r²SCAN run on Co4Al3Si (space group P4/mmm), at 10 GPa finished: mean atomic volume = 10.6 Å3/atom
PET-OMat-S+D3(BJ) (machine-learned potential) run on Xe (space group Fm-3m) finished: E − E_bcc = -7.06 meV atom⁻¹